HSE predicts that a chlorine dopant on a sulfur site (site 1 of 3) in a sheet of ordered ZrS1.5Se0.5 (1 out of 18) has a theoretical maximum gap around the Fermi energy of 1.649 eV and a theoretical occupied-unoccupied gap of 0.000 eV.
HSE predicts that a neutral aluminum monovacancy in KAlSiO4 (I-4) (simulation box of 28 atoms) has a theoretical maximum gap around the Fermi energy of 4.144 eV, a theoretical occupied-unoccupied gap of 0.561 eV, a total spin moment per cell of 3 μB and a largest on-site spin moment of 0.543 μB.
PBEsol+U gives Zr2Ni2GaSb (I-42d) (remark: doubtful: the gap is so narrow that the bands may be inverted) a directionally averaged hole effective mass (harmonic mean) of 0.721 m_0.
AM05 predicts that LaZrSi(100) surface (P4/nmm) (6.4 Å thick film) (remark: doubtful: it includes the strain energy of another functional's geometry) has a surface energy per unit area of 1.5 J m-2.
r2SCAN+rVV10 gives a platinum dopant on a copper site (next to 7 Cu, 2 Ni and 3 Zn) in NiCu7Zn4 (P-1) (1 out of 14) a DOS within ~0.4 eV of E_F of 0.348 states/eV per atom.
GGA-PBEsol predicts that the (010) surface of Ta2Ni2GeSi (Pmc21) (21.2 Å film) has a work function of 4.4 eV.
GGA-PBEsol predicts that a neutral germanium monovacancy (next to 3 Au) in Ba4Au5Ge3 (Cm) (36-atom host supercell, chemical potentials taken from the elemental phases) has an E_f of 1.2 eV.
r²SCAN gives CrNiP(010) surface (Pnma) (7.0 Å thick film) (remark: not the ground state) a DOS within ~0.2 eV of E_F of 0.410 states/eV per atom, a spin polarisation in the vicinity of the Fermi level of 42.23 % and a largest on-site spin moment of 3.392 μB.